compound; symmetry; case; functional; remark; result
orthorhombic Ta-W-Mo compound Ta2WMo2(010) slab; #69; t_film = 4.6 Å; EAM (force field); -; specific surface energy 2.2 J/m2
trigonal zirconium niobium nitride Zr2NbN3(10-10) slab; #164; t_film = 5.6 Å; DFT-PBEsol; -; density of states N(E) averaged over approximately EF ± 0.2 eV 0.636 states/eV per atom
Zr4S4TeSe3; -; 2D sheet; DFT-HSE06; doubtful; conduction band minimum below the vacuum level 4.8 eV
monoclinic ordered Hf0.5Zr0.5Cl4; #3; -; DFT (LDA); doubtful; reciprocal of the direction-averaged inverse hole effective mass 1.232 m_e